Calculated properties

| compound | case | theory | result |
|---|---|---|---|
| first transition state in the aqueous cleavage of the Ge-O bond of Ge(OH)3-OSiH3 (a cluster model of SiGe's oxide) by F⁻ | no further explicit waters, etchant at 1 mol/L, associative path; at this point: Ge-F forms | B3LYP-D4/C-PCM | Ge-O distance (bond to the leaving group) 1.772 Å; magnitude of the imaginary frequency 84 cm-1; Ge-F distance (forming bond) 2.680 Å; angle between the forming bond and the bond to the leaving group 87 degrees |
| the first transition state in the aqueous cleavage of the Ge-O bond of Ge(OH)F2-OSiH3 (a cluster model of SiGe's oxide) by HF2⁻ | 3 further explicit waters, etchant at 1 mol/L, associative path; at this point: Ge-F forms and H transfer | B3LYP-D4/C-PCM | Ge-O distance (bond to the leaving group) 1.733 Å; magnitude of the imaginary frequency 38 cm-1; Ge-F distance (forming bond) 3.298 Å; angle between the forming bond and the bond to the leaving group 65 degrees |
| third activated complex of the reaction in which an aqueous OH⁻ ion breaks the germanium–oxygen bond of the GeO model compound Ge(OH)-OGeOH | 3 further explicit waters, etchant at 1 mol/L, associative path; at this point: Ge-O breaks | B3LYP-D4/C-PCM | Ge-O distance (bond to the leaving group) 3.406 Å; magnitude of the imaginary frequency 52 cm-1 |
| intermediate in the aqueous cleavage of the Ge-O bond of Ge(GeH3)2(OH)-OGeH3 (a cluster model of germanium's native oxide) by HCl | 3 further explicit waters, etchant at 1 mol/L, its parts already together, associative path; at this point: adduct | B3LYP-D4/C-PCM | Ge-O distance (bond to the leaving group) 2.060 Å; Ge-Cl distance (new bond) 2.586 Å; angle between the new bond and the bond to the leaving group 171 degrees |